1. 10^17 cm⁻³ P-doped ZnTe from growth at 900 °C and anion share 0.4: our DFT code (r²SCAN) log10 of the holes per cm³ 18.13, acceptor level 0.0447 eV, supersaturation -1.18 eV
2. Si: silicon with 3 N added and 1 Si removed, in charge state +1, structure c9fbae: our DFT code (PBEsol) energy from the start -1.23 eV
3. rhombohedral indium(III) fluoride (InF₃) [R3̄c, No. 167]: r²SCAN+rVV10 energy of formation -2.8 eV per atom [measured: formation enthalpy = -1189 kJ/mol]
4. Li2PbZnO4 [Pc]: r²SCAN+rVV10 net moment 0.0 μB per atom
5. Tb5Ni2Pb [I4/mcm]: r2SCAN (remark: 4f moments left out; the magnetic order is undecided) largest atomic moment 0.04 μB, magnetisation 0.03 T, size of the spin polarisation at Fermi level 0.0 %, lead of parallel spins over the best other order 2 meV per magnetic atom
6. orthorhombic PtIrY₂Sr [Pmmn, No. 59]: r²SCAN+rVV10 net moment 0.0 μB per atom
7. 6 um, 1E16/cm3 doped 3C-SiC drift region: PBEsol energy above the binaries 0.0 meV per atom
8. (010)-oriented orthorhombic Al₂NiLa surface [Cmcm, No. 63]: PET-MAD transition-state energy for splitting NH3 by a learned potential, which relaxed the structures -0.24 eV, adsorption energy of whole NH3 by a learned potential, which relaxed the structures -0.77 eV, energy of NH3's fragments side by side by a learned potential, which relaxed the structures -1.95 eV
9. demicheleite-(I) (bismuth sulfide iodide) [Pnma, No. 62], (101) slab: r²SCAN+rVV10 ionization potential 6.3 eV [measured: BiSI (Pnma): ionisation energy = 6.1 eV (approximate; BiOI contamination observed on sample surface)]
10. Pt₃Sn/Pt(111) (ε = +1.5%, T = 100 °C): VASP (RPBE) d-band centre -2.04 eV, lowest exchange energy with the second layer 0.23 eV, M-CO stretch of atop CO 493 cm⁻¹, desorption temperature 368 K, CO coverage 0.43 ML
11. Co(CN)3 [Fm-3m]: r²SCAN+rVV10 density 1.95 g/cm³, energy above competing phases 311 meV/atom, cohesive energy 5.78 eV/atom
12. rhombohedral Cr₂Li₂CO₂ [R3̄m, No. 166]: r2SCAN density 4.46 g/cm³, energy above competing phases 90 meV/atom, cohesive energy 4.75 eV/atom
13. KHgBi [P63/mmc]: r²SCAN+rVV10 net moment 0.0 μB per atom
14. AlSb, doped with 10^18.35 cm⁻³ Zn, grown at 600 °C with anion share 0.55: our DFT code (r²SCAN) (remark: an upper limit) log10 of the compensating charge per cm³ 12
15. HfO₂ with an O vacancy on a threefold site next to Mg (Δμ(O) = −2 eV): VASP (PBEsol, Makov-Payne) (remark: Fermi level 2 eV below the conduction edge) formation energy 2.07 eV
16. rhombohedral Zr₄LiSe₅ [R3m, No. 160]: r2SCAN volume 20 Å³ per atom